1. α-quartz silica (space group P3221), O-site vacancy neighboring Si-site Sn, net magnetization 1 μB (q = -1), 0 μB (q = -2): r²SCAN (remark: the same atoms are lower as another defect; this method missed its lab check) (2-/-) thermodynamic transition level above the valence band edge 6.22 eV, (2-/-) thermodynamic transition level below the conduction band edge 0.38 eV